DFT results

bare MgO(100), surface Mg atom (bonded to 5 O, and to F of the adsorbate; 0.2 Å above the adsorbate-free surface's top heavy atom) beside reacted HF (split into F (on Mg) and H (on O)), coverage 0.71 per nm² | PBEsol ΔSCF on r2SCAN+rVV10 geometries (remark: its lab check passed, but had no case like this; its calibration, in a metal, may not carry over; other products may be lower) | core-level Mg 2p3/2 binding energy (from the vacuum level of the adsorbate-free surface, calibrated to one measured line) 53.62 eV